At the CHGNet 0.3.0 (machine-learned potential) level, OsCoF6 in R-3, rhombohedral shows an elastic constant C44 of 25.42 GPa, an isotropic Poisson ratio (VRH) of 0.228, an aggregate compressional wave velocity VP of 3.079 km s⁻¹, a polycrystalline transverse sound velocity of 1.829 km s⁻¹ and a Debye temperature from elastic constants of 252.7 K. According to r2SCAN meta-GGA, the (11-20) surface of IrCo3Ni in R3m (7.7 Å film) has a workfunction of 4.41 eV.